Calculated properties

Within rev-vdW-DF2//r2SCAN+rVV10, C2H6 adsorbed on bare Si(100), with buckled dimers (p(2×2)) (coverage 0.85 per nm², intact) (remark: the same calculation in r2SCAN+rVV10 missed its lab check) is found to have an adsorption energy, defined as E(adsorbate/surface) − E(surface) − E(free adsorbate) of -0.28 eV. A surface Zr atom (bonded to 6 O, and to Cl of the adsorbate; 1.3 Å below the adsorbate-free surface's top heavy atom; one of 4 alike) beside reacted SiCl4 (split into Cl3Si (on O and Zr) and Cl (on Zr)) on bare (-111) surface of monoclinic ZrO2 (areal coverage of 0.75 per square nanometer) was studied in PBEsol ΔSCF on r2SCAN+rVV10 geometries (remark: its lab check passed, but had no case like this; other products may be lower; less sure for a transition metal in a compound), where its binding energy offset of the zirconium 3d5/2 photoemission peak from the substrate's own peak equals 0.05 eV. Within HISS, O-site Cl in amorphous Ga-Zn mixed oxide ([Ga]:[Zn] = 1:1) (O site originally coordinated by two Ga at 1.84 and 1.86 Å and one Zn at 1.94 Å) (remark: a learned potential made the glass; not checked against measurements; one site in one model) is found to have a ΔE for filling V_O with ½Cl2 (q = 0 → +1, E_F = E_CBM, negative if favorable) of -0.91 eV and a ΔE for filling V_O with ½Cl2 (q = +2 → +1, E_F = E_CBM, negative if favorable) of -2.68 eV. Within DFT (r2SCAN), an In atom (with a share of the trapped electrons; neighbours O at 2.11, 2.19 and 2.33 Å; nearest metal Ga at 2.99 Å; 2.05 Å from the defect) at an O vacancy holding one H (charge -1; as H on metal; the missing O was bonded to 2 In and 1 Ga; nearest metals Ga at 1.8 Å, In at 1.8 Å, In at 2.0 Å, Ga at 3.2 Å and Ga at 3.2 Å) in non-crystalline In–Ga–Zn oxide with [In]:[Ga]:[Zn] = 1:3:2 (remark: not checked against measurements; a learned potential made the glass; it may ionize in a larger cell; metals trap two of the electrons, and in HSE06 such forms are almost never as stable as charge +1; without the cell's charged background, about 0.2 eV higher per unit of positive charge; with the core hole its sign may differ) is found to have an In 1s binding energy shift in the initial-state approximation, relative to the In mean in the pristine film of -0.26 eV and a change in the atom's initial-state In 1s binding energy on introducing the defect of -0.46 eV. An O atom (bonded to 2 In and 2 Zn; 3.64 Å from the defect) at an O vacancy (charge 0; the missing O was bonded to 4 In; nearest metals In at 1.7 Å, In at 2.1 Å, In at 2.2 Å, In at 2.4 Å and Ga at 3.4 Å) in non-crystalline In–Ga–Zn oxide with [In]:[Ga]:[Zn] = 3:1:2 was studied in DFT (r2SCAN) (remark: such values missed their lab check; a learned potential made the glass; includes a lasting rearrangement of the glass), where its oxygen-17 quadrupolar coupling C_Q equals 2.23 MHz and its EFG tensor asymmetry equals 0.36. dissociation of adsorbed Mo(cyclo[C(CHCH3)CHCHCHCHCH]) into Mo* and cyclo[C(CHCH3)CHCHCHCHCH]* on Mo(110) was studied in r2SCAN+rVV10//rev-vdW-DF2 (remark: the same calculation in rev-vdW-DF2 missed its lab check; close to its periodic image, so may depend on the cell's size), where its forward barrier E_a,fwd, referenced to the adsorbed reactant equals 0.63 eV. the gas-phase dissociative ionization e⁻ + Zn(allyl)2 → Zn(allyl)⁺ + allyl + 2 e⁻ was studied in r2SCAN-D4//ωB97X-D3(BJ) (remark: not checked against measurements), where its thermodynamic threshold (T = 0 K) equals 9.10 eV. Within HSE06 on r2SCAN geometries, an In atom (bonded to 5 O at 2.04 to 2.32 Å) in InGaZnO4 in the amorphous state (no defects, quench #1) (remark: such values missed their lab check, which had only other elements; a learned potential made the glass) is found to have a ¹¹⁵In C_Q of 282 MHz. the gas-phase dissociation PMe2(NHMe) → PMe2 + NHMe was studied in PBE0-D3(BJ)//ωB97X-D3(BJ) (remark: not checked against measurements), where its BDE at 0 K equals 3.06 eV. gaseous PbS2 (name: lead disulfide) was studied in CCSD(T)//ωB97X-D3(BJ) (remark: not checked against measurements), where its vertical ionization potential equals 9.43 eV, its adiabatic IP equals 9.43 eV, its vertical first electron affinity equals 1.18 eV, its EA (adiabatic) equals 2.40 eV and its anion vertical electron detachment energy (VEDE) equals 3.19 eV. Within hybrid DFT (HSE06), a germanium interstitial in MgO (magnesium oxide) (Fm-3m, No. 225) (ground-state configuration along the migration path) (remark: not checked against measurements) is found to have an algebraically smallest eigenvalue of P_ij, the elastic dipole tensor, in the 0 charge state (positive if the crystal expands) of 33.5 eV, a second-largest principal component of the elastic dipole tensor for charge state 0 (positive if the defect expands the lattice) of 33.5 eV and an elastic dipole tensor, max. principal value (q = 0, > 0 for expansion) of 48.5 eV. The reaction O-H* + MoO2Cl2 → O-MoO2Cl* + HCl at a full inhibitor layer of butyl(dimethylamino)dimethylsilane (bound by SiMe2(nBu)(NMe2) + H* → SiC6H15* + C2H7N; 2.7 per nm²) on amorphous Al2O3 surface bearing 7.2 OH groups per nm² (supercell area 1.11 nm², p_gas = 10 Pa) was studied in transition-state theory on rev-vdW-DF2//r2SCAN+rVV10 (remark: not checked against measurements; one patch of a glass that a learned potential made; the slab has a lower form; with estimated vibrations), where its log10(r_net / s⁻¹) per site at 250 °C, competing reactions neglected equals -15.5, its log10(r_net / s⁻¹) per site at 400 °C, competing reactions neglected equals -12.3 and its log10(r_net / s⁻¹) per site at 550 °C, competing reactions neglected equals -10.2. Tetrakis(dimethylamido)hafnium adsorbed on a full inhibitor layer of butylphosphonic acid (bound by BuPO3H2 + OH* → PC4H10O3* + H2O; 3.3 per nm²), less one molecule per cell, on amorphous HfO2 surface bearing 6.7 OH groups per nm² (1.19 nm² supercell) was studied in ωB97M-V//r2SCAN+rVV10 (remark: not checked against measurements; one patch of a glass that a learned potential made), where its energy change on adsorption of the intact molecule (negative if bound) equals -1.07 eV. Ge–N bond cleavage in Ge(OH)3-NHGe(OH)3 (a cluster model of an oxidized germanium nitride surface) by HCl in aqueous solution (3 additional explicit water molecules, 1 M preassociated etchant, associative pathway) was studied in ωB97M-V/C-PCM//B3LYP-D4 (remark: this method missed its lab check; the change with temperature is unreliable), where its log10(k_Eyring/s⁻¹) per bond at 80 °C with 1 mol/L pre-associated etchant equals 8.9. Within DFT (r2SCAN), a tungsten vacancy in W (tungsten) (Im-3m, No. 229) (remark: the same calculation in PBEsol missed its lab check) is found to have a principal value of the isotropic elastic dipole tensor, P (positive = expansive) of -11.5 eV. Within r2SCAN+rVV10, Y-Nb co-doped m-HfO2 (P21/c), 12.5 cat% Y and 12.5 cat% Nb (0 GPa, Hf24Y4Nb4O64 quasirandom supercell, single configuration) is found to have an average dynamical charge of Y, Born (transverse) of 3.93 e, an average dynamical charge of Hf, Born (transverse) of 5.20 e, an average dynamical charge of Nb, Born (transverse) of 6.18 e and an average dynamical charge of O, Born (transverse) of -2.58 e. An O atom (bonded to 1 Ga and 2 Zn; 3.46 Å from the defect) at an O vacancy (charge 0; the missing O was bonded to 2 Ga and 1 Zn; nearest metals Ga at 1.3 Å, Ga at 1.7 Å, Zn at 2.3 Å, Ga at 3.1 Å and Zn at 3.1 Å) in non-crystalline In–Ga–Zn oxide with [In]:[Ga]:[Zn] = 1:3:6 was studied in DFT (r2SCAN) (remark: not checked against measurements; a learned potential made the glass; with the core hole its sign may differ), where its O 1s binding energy shift in the initial-state approximation, relative to the O mean in the pristine film equals -0.27 eV and its change in the atom's initial-state O 1s binding energy on introducing the defect equals -0.15 eV. gaseous GeCl4(PMe3) (name: tetrachloro(trimethylphosphine)germanium) was studied in ωB97M-V without VV10//ωB97X-D3(BJ) (remark: not checked against measurements), where its mean static electronic polarisability equals 22.5 Å^3. Within transition-state theory on optB88-vdW//r2SCAN+rVV10, tetrakis(dimethylamido)hafnium adsorbed on a full inhibitor layer of tris(dimethylamino)(methyl)silane (bound by SiMe(NMe2)3 + H* → SiC5H15N2* + C2H7N; 1.4 per nm²) on amorphous SiO2 surface bearing 4.1 OH groups per nm² (supercell area 1.45 nm², p_gas = 10 Pa) (remark: not checked against measurements; one patch of a glass that a learned potential made; the slab has a lower form; with estimated vibrations) is found to have a log10 of the equilibrium fractional coverage by the intact molecule at 250 °C, ignoring reactions of -4.2. Within ωB97M-V//ωB97X-D3(BJ), the gas-phase ion-pair formation e⁻ + HNEt2 → CH3CH2NHCH2⁺ + CH3⁻ + e⁻ (parent molecule: diethylamine) (remark: not checked against measurements) is found to have a thermodynamic threshold (T = 0 K) of 9.09 eV. a free-standing rock-salt (Fm-3m) ZnO(100) slab with 12 cation layers (bare surfaces) was studied in r2SCAN+rVV10 (remark: not checked against measurements), where its surface stress f along the 3.01 Å cell axis (f > 0 for tension) equals 4.28 N/m, its surface stress perpendicular to the 3.01 Å cell edge (tensile positive) equals 4.27 N/m and its absolute off-diagonal component of the surface stress tensor, with one axis along the 3.01 Å cell edge equals 0.00 N/m. Within r2SCAN+rVV10, Ce-doped polar orthorhombic HfO2 (Pca2₁) with Ce on 6.25% of cation sites ((111) film with ε_xx = ε_yy = -2% in the film plane, one Hf30Ce2O64 SQS supercell, homogeneous reversal, former spacer layers carrying the polarization afterwards and former polar layers acting as spacers) (remark: this method missed its lab check; real films switch at far lower fields) is found to have a homogeneous-switching coercive field from the path's steepest slope, forward of 12.7 MV/cm and an intrinsic switching field from the maximum slope of the energy path, backward of 12.8 MV/cm. Within transition-state theory on r2SCAN+rVV10, the reaction HfCl4 → HfCl3* + Cl* at a full inhibitor layer of pyridine (bound by pyridine → C5H4N* + ½ H2; 4.5 per nm²) on bare TiN(100) (1.78 nm² cell, gas at 10 Pa) (remark: not checked against measurements; from a constrained structure, not a true saddle; other bonds change too; the inhibitors move aside, over an unknown barrier; the top may be a constrained point on the way into the layer; with estimated vibrations) is found to have an Arrhenius activation energy E_a with the adsorbed state as initial state, T = 250 °C of 1.49 eV, a log10 A (s⁻¹), reaction from the adsorbed state, 250 °C of 13.0, a log10(k/s⁻¹) from the adsorbed state at 250 °C of -1.3, a decadic logarithm of the reverse reaction rate constant, k in s⁻¹, at 250 °C of 1.9 and a log10(r_fwd / s⁻¹) per site at 250 °C, reverse reaction neglected of -10.9. Within DFT (PBEsol), randomly placed Si atoms on Co sites in CoSi (P213) (3.1 per 100 lattice sites, or 6% of the Co sites) is found to have a root-mean-square displacement of atoms from their ideal lattice positions of 0.11 Å and a largest principal strain against the perfect crystal at equal volume (in any cell, uncertain by up to 2 points) of 0.5 %.